First-principles data

Crystal	System	Functional	Remark	Result
single As_Co defect in the first atomic layer of CoSi₂(110) (Co/Si termination)	-	BEEF-vdW on rescaled rev-vdW-DF2 geometries	the same calculation in rev-vdW-DF2 missed its lab check on pure metals	incorporation energy of As in place of Co (As supplied by gaseous AsH₃ minus 3/2 H₂, removed atom added to the ferromagnetic Co crystal) -0.42 eV; ΔE_seg (this site minus the equivalent site at 3.8 Å depth) -2.13 eV
pristine copper (111) substrate	surface Cu atom (bonded to 9 Cu, and to Zn of the adsorbate; level with the adsorbate-free surface's top heavy atom; one of 3 alike) beside reacted ZnCl2 (split into ClZn (on Cu) and Cl (on Cu)), adsorbate coverage of 1.14 per nm²	PBEsol ΔSCF on r2SCAN+rVV10 geometries	its lab check passed, but had no case like this; other products may be lower	Cu 2p3/2 BE (vs. EF, one-point calibration to experiment) 932.76 eV; ΔBE(Cu 2p3/2) vs. the substrate peak -0.05 eV
N adatom on Mo(321) precovered with 9.0 C atoms per nm²	surface cell area 1.11 nm²	optB88-vdW//rev-vdW-DF2	the same calculation in rev-vdW-DF2 missed its lab check on clean surfaces; the surface itself rearranges; the search may have missed a lower arrangement of the layer; may include a further rebuilding of the surface	ΔEf [NH₃(g)/H₂(g) reference] -0.40 eV; coverage-induced change in adsorption energy from the clean surface (positive if weaker) 0.49 eV
surface reaction CF₂CO_ads → CF₂_ads + CO_ads over Ir(211)	-	optB88-vdW//rev-vdW-DF2	the same calculation in rev-vdW-DF2 missed its lab check	transition-state energy relative to the adsorbed reactant 0.07 eV; apparent activation energy relative to the gas-phase reactant -3.21 eV